Within DFT (r2SCAN), Hf substituting for Ti (next to 3 C and 3 N) in Ti3CN2 [P-3m1] (16.7% Hf) is found to have a unit cell dimension a of 3.061 Å, a lattice parameter c of 7.476 Å, an average distance from the dopant site to its 6 nearest neighbors of 2.231 Å and a relative change in volume per atom of 3.842 %. Ta₂O₅ [Cmmm] was studied in DFT (PBEsol), where its calculated band gap Eg equals 2.15 eV. Experiment gives Ta2O5 (phase not stated) a band gap of 4.2 eV (300 K). Within DFT (PBE), V_N× in spinel Ge₃N₄ (simulation box of 28 atoms) is found to have a calculated largest Eg near the Fermi energy of 0.800 eV and a calculated ε(lowest unoccupied) − ε(highest occupied) of 0.000 eV. Within HSEsol, ordered Hf₀.₅Ti₀.₅Si₀.₅Ge₀.₅O₄ [I4̄m2] is found to have a calculated band gap Eg of 4.21 eV. Fe7CoNi6 [P4/mmm] was studied in DFT (PBEsol), where its mean density of states in a window of roughly ±0.4 eV centred on EF equals 0.959 states/eV per atom, its spin polarization around the Fermi energy equals -19.02 % and its maximum local spin moment equals 2.504 Bohr magnetons. Within DFT (LDA), a (010)-oriented ordered W₀.₇₅Mo₀.₂₅ surface [Cmmm] (film thickness 4.4 Å) is found to have an average distance from each atom to its closest neighbor of 2.574 Å, a film thickness measured between the outermost atomic centers of 2.077 Å and a minimum atomic pair distance r_min of 2.543 Å. Within DFT (PBE), the (110) surface of CaMgGe [F-43m] (4.8 Å film) is found to have an average distance from each atom to its closest neighbor of 2.804 Å, a film thickness measured between the outermost atomic centers of 2.906 Å and a minimum atomic pair distance r_min of 2.713 Å. A (010)-oriented surface of brookite (TiO₂) (film thickness 13.8 Å) was studied in AM05 (remark: doubtful: it includes the strain energy of another functional's geometry), where its specific surface energy equals 0.86 J m-2. When TiO2 (brookite, Pbca) is measured, the mean surface energy is 1 J/m² (calorimetry). SrCu2Sb2 [P4/nmm] was studied in DFT (r2SCAN), where its E_form equals -0.51 eV/atom. Within DFT (PBE), alpha-MoSi₂ is found to have a unit cell dimension a of 3.217 Å and a lattice parameter c of 7.874 Å. As measured, it has a = 3.2, c = 7.85 Å (tetragonal). Within PET-OMAD-S (machine-learned potential), a (001)-oriented rocksalt HfC surface (film thickness 20.7 Å) is found to have a specific surface energy of 1.91 J m-2. Measurements on HfC (phase not stated) find a mean surface energy of 2.13 J/m² (1723 K, multiphase equilibrium). Within GFN1-xTB (tight binding), zincblende Si₀.₅Ge₀.₅ is found to have a volume per atom of 23.1 Å³ per atom. Within DFT (r2SCAN), MgY₂NiAg [Cmmm] is found to have a mean density of states in a window of roughly ±0.4 eV centred on EF of 0.708 states/eV per atom. V_Mn× in MnZnF₄ [Cmmm] (simulation box of 24 atoms) was studied in DFT (PBE), where its total spin magnetic moment of the cell equals 13 Bohr magnetons. A (001) surface slab of ZnP₂ (thickness of about 14 Å, with substitution of the outermost P by As) was studied in AM05, where its ionisation energy equals 4.50 eV. Within DFT (PBE), Ru2PSb [Pmn21] is found to have a mean density of states in a window of roughly ±0.2 eV centred on EF of 0.547 states/eV per atom. SnSi5 [P3m1] was studied in HSEsol, where its calculated band gap Eg equals 0.53 eV. FeNiB2 [Pmn21] was studied in SevenNet-l3i5 (machine-learned potential) (remark: doubtful: it relaxed to a cell whose proportions differ from the given one's by over 8%), where its E_form equals -0.32 eV/atom. a (010)-oriented TaMo₄ surface [Fmmm] (film thickness 8.9 Å) was studied in DFT (PBE) (remark: doubtful: it includes the strain energy of another functional's geometry), where its specific surface energy equals 2.70 J m-2. Within DFT (PBEsol), a (111)-oriented surface of diamond (C) (H-terminated 22.7 Å slab) is found to have a calculated band gap Eg of 2.59 eV. In the lab, bulk C (diamond, Fd-3m) shows a band gap of 5.33 eV (298 K). ordered ThSi₀.₅Ge₀.₅ [Pmc2₁] was studied in PET-MAD-S 1.6 (machine-learned potential), where its B0 equals 93 GPa. In_Ge in ordered Ge₀.₂₅Si₀.₇₅ [R3̄] (1/8 substitution) was studied in DFT (PBEsol) (remark: doubtful: it includes the strain energy of another functional's geometry), where its energy of substitution equals 0.46 eV. A neutral O vacancy (site 2 of 3) in RuIr3O8 [Cmmm] (24-atom cell) was studied in DFT (PBE), where its mean density of states in a window of roughly ±0.4 eV centred on EF equals 0.495 states/eV per atom. A freestanding sheet of ordered W₀.₅Mo₀.₅Te₂ [Cm] (2 layers thick) was studied in r2SCAN+rVV10 (remark: doubtful), where its ionisation energy equals 4.99 eV.